First-principles data

r2SCAN+rVV10 predicts that CoC4N2H4Cl2 in Cmmm, #65 has a total magnetic moment per atom of 0.23 Bohr magnetons per atom.

HSE12 gives a GaGeSb(10-11) slab in R-3m, #166 (14.5 Å film) (remark: doubtful: it includes the strain energy of another functional's geometry) an E_surf of 0.72 J/m^2.

LDA gives Pd substituting for Mg in MgCN2 in R-3m (1 in 16) a net μ_spin per cell of 1.998 μ_B and a largest local spin magnetic moment μ_spin of 1.040 μ_B.

PBEsol gives AuSb in Pnma, #62 a unit-cell edge length a of 8.180 Å, a lattice constant b of 3.815 Å, a length of lattice vector c of 5.596 Å, a density ρ of 12.12 g/cm3, an average nearest-neighbor distance of 2.824 Å and a minimum atomic pair distance r_min of 2.824 Å.

HSE06 predicts that the V_W[0] defect (site 2 of 4) in ordered WS0.25Te1.75 in Cm, #8 (24-atom cell) has a calculated energy gap between occupied and unoccupied states of 0.000 eV.

PBEsol predicts that a MnCo4Ni4(100) slab in I4/mmm, #139 (7.4 Å film) has an electronic density of states near the Fermi level (within about 0.2 eV) of 1.254 states/eV per atom, a degree of spin polarisation around EF of -51.52 % and a largest local spin magnetic moment μ_spin of 3.014 μ_B.

LDA gives Se substituting for Te (site 3 of 4) in Cd5ZnTe6 in R3 (1 in 12) (remark: doubtful) a calculated largest gap near EF of 0.492 eV.

r2SCAN gives a neutral Cu vacancy in AgCuSnTe3 in P21/m (24-atom cell) (remark: doubtful: the cells may differ in a second way, such as a distortion that only some of them made, so their differences needn't come from the stated change) a largest displacement of a host atom of 0.455 Å.

r2SCAN+SOC gives Ga substituting for Cd (site 2 of 3) in Cd5HgO6 in C2/m (1 in 15) (remark: doubtful: it includes the strain energy of another functional's geometry) a substitutional energy of -1.33 eV.

PET-OMat-S (machine-learned potential) gives CdMo11Ir4 in I41/amd, #141 (far pair) a pair interaction energy E_int (negative values indicate attraction) of 0.558 eV.

HSE06 gives a thin film exposing the (100) face of CsAgBr2 (about 10 Å thick, with Li for the outermost Ag) a calculated E_gap of 3.95 eV.

r2SCAN gives the V_O[0] defect (next to 1 Sn) in Ba4SrSn3O12 in Im-3m, #229 (40-atom cell) a largest displacement of a host atom of 0.283 Å.

HSE06 gives a Zr2Zn3(100) slab in Fdd2, #43 (4.6 Å film) an electronic density of states near the Fermi level (within about 0.2 eV) of 0.650 states/eV per atom.

r2SCAN gives vanadium replacing Zr in BaZrO3 (barium zirconate) in I4/mcm, #140 (1 in 8) a substitutional energy of 3.48 eV.

MACE-MPA-0 (machine-learned potential) predicts that a WCo3(100) slab in I4/mmm, #139 (5.3 Å film) has an E_surf of 3.01 J/m^2.

PBEsol predicts that the (001) face of PrAsO4 (praseodymium arsenate) in I41/a, #88 (11.5 Å film) has a workfunction of 4.62 eV.

MACE-MPA-0 (machine-learned potential) gives RuSn5Pb3 in P-62m a compression modulus of 55 GPa.

PBEsol predicts that Sc2HfB6 in P6/mmm, #191 has a formation energy per atom of -0.97 eV/atom.

r2SCAN+SOC gives a neutral V vacancy (14-fold site) in V8W5 in R-3m (52-atom cell, V-rich) (remark: doubtful: it includes the strain energy of another functional's geometry) a formation energy E_f of 2.78 eV.

r2SCAN predicts that TiV13Co2 in Cm, #8 (far pair) has an electronic density of states near the Fermi level (within about 0.4 eV) of 1.251 states/eV per atom.

r2SCAN gives a MnPt3Sb8(0001) slab in R-3, #148 (11.1 Å film) (remark: not the ground state) an electronic density of states near the Fermi level (within about 0.2 eV) of 0.439 states/eV per atom, a degree of spin polarisation around EF of 1.76 % and a largest local spin magnetic moment μ_spin of 3.398 μ_B.

LDA predicts that Ga8Te3Se3S2 in Cm, #8 has a calculated largest gap near EF of 0.597 eV and a calculated energy gap between occupied and unoccupied states of 0.597 eV.

r2SCAN predicts that a SrReO3(100) slab in C2/m, #12 (12.3 Å film) has an average nearest-neighbor distance of 2.004 Å, a film thickness t from the outermost nuclear positions of 10.06 Å and a minimum atomic pair distance r_min of 1.821 Å.

LDA gives the In_Ge defect (site 3 of 3) in Ca5Ge3O in Fmmm, #69 (1 in 12) an electronic density of states near the Fermi level (within about 0.4 eV) of 0.543 states/eV per atom.